DFT results

| crystal | space group | system | method | remark | result |
|---|---|---|---|---|---|
| BaAu2 | P6/mmm | - | PBEsol | - | formation energy from the elements -0.7 eV per atom |
| ordered Hf0.75Zr0.25O2 | Pmm2 | +3% biaxial strain in (010), no Poisson relaxation | PBEsol | doubtful | m_h* (harmonic average over directions) 1.299 m_e; E(ε) − E(0) 23.00 meV/atom |
| In2B2N3P | P3m1 | using the Ga2B2N3P cell parameters | PBE+D3(BJ) | - | D(E) averaged from about 0.2 eV below to about 0.2 eV above E_F 0.274 states/eV per atom |
| phenacite-type Ge3N4 | - | +0.5% equibiaxial strain in (0001) | HSE06@PBE | - | calculated E_g 3.5 eV |